Q: What does PBEsol ΔSCF on r2SCAN+rVV10 geometries give for a C atom (in C5H12CuNO; bonded to H, O and 2 C) of the adsorbed product of the step O-H* + Cu(dmap)2 → O-Cu(dmap)* + Hdmap (dmap = 1-dimethylamino-2-propoxo) on SiO2(101) (α-cristobalite, single SiOH: 4.9 nm⁻²) (0.61 nm⁻² coverage) (remark: not checked against measurements; the product may have lower forms)?
A: The shift in C 1s core ionisation energy relative to carbon attached to 4 H in CH4 gas is 1.61 eV.